Calculated properties

Calculations on an unsupported 6-cation-layer Hf0.5Zr0.5O2 (-111) slab cleaved from the monoclinic P21/c phase (Hf and Zr in alternate planes, bare, doped with 1 Ce for Hf per 44 Å² cell, dopants in the outermost cation layer) with r²SCAN on r²SCAN+rVV10 geometries (remark: the same calculation in r2SCAN+rVV10 missed its lab check) yield an energy change on moving Ce from the film's middle to the site, negative if favorable of -1.097 eV per Ce.
With r²SCAN+rVV10, we obtain for an isolated slab of 6 cation layers cleaved from bulk rutile TiO2 (P42/mnm) along the (110) plane (bare 2×1 supercell of 38 Å² with 1 Ce substituting for Ti, dopants in cation layer 2 from the surface) (remark: this method missed its lab check) an energy change on moving Ce from the film's middle to the site, negative if favorable of -0.089 eV per Ce.